DFT results

Compound	Symmetry	Method	Remark	Bulk modulus [GPa]
AuGeP	R3m, #160	PET-OMAD-S (machine-learned potential)	-	72
Na5H4Cl	Immm	GGA-PBEsol	-	24
Hf₄Nb₄NiPd₃	I4mm, #107	GGA-PBEsol	-	160
WAs	P4/nmm, #129	GGA-PBEsol	-	204
Al₄AsSbBi₂	P2/m, #10	GGA-PBEsol	-	64
MgCdPd3Si	R3m	GGA-PBEsol	-	141
Tl₂AlH₅	P4/mmm, #123	PET-OMAD-S (machine-learned potential)	-	29
LaYCu₂	P4/mmm, #123	GGA-PBEsol	-	68
Pd₅Zn₂Cu	I4/mmm, #139	GGA-PBEsol	-	179
TaVIn	Imma	MACE-MPA-0 (machine-learned potential)	-	149
Ce₃Tl₃Se₂STe₃	Cm, #8	PET-OMat-S (machine-learned potential)	-	29
Co₂NiFe₃	C2/m, #12	GGA-PBEsol	-	208
Ti3IrRh2	P4/mmm	GGA-PBEsol	-	223
TiFe₄Pd	F-43m, #216	GGA-PBEsol	doubtful	179
CsNa₂P	R3m, #160	MACE-MPA-0 (machine-learned potential)	-	17
Sn2Bi2STe4	P-3m1	LDA	-	43
Zn₂Ga₂O₅	R3m, #160	MACE-MPA-0 (machine-learned potential)	-	155
SrMgZnGa₂	I-4m2, #119	optB88-vdW	-	49
InGaBi₂S₂	Cm, #8	LDA	-	23
In₂Al₂PSb₃	R3m, #160	GGA-PBEsol	-	52
Sn₄O	Pm-3m, #221	MACE-MPA-0 (machine-learned potential)	-	67
CsRbCl₂	P4/mmm, #123	GGA-PBEsol	-	19
La3YC8	Immm	HSE	-	102
LaTiPt₂Zn	I-4m2, #119	HSE	-	121
HfPdAgSn	F-43m, #216	HSE	-	135
Bi₂Sb₂SSeTe₄	Cm, #8	rVV10	-	37
In₂SeS	R3m, #160	MACE-MPA-0 (machine-learned potential)	-	28
zirconium ditelluride	C2/m, #12	GGA-PBEsol	-	38
Sr3CdC4N8	R-3m	PET-OMAD-S (machine-learned potential)	-	65
ZrNb₂TaS₈	P3m1, #156	rVV10	-	48
LuSc3N4	P-6m2	SevenNet-0 (machine-learned potential)	-	159
Pd₃Ni₃CuAu₂In₃	P-1, #2	GGA-PBEsol	-	167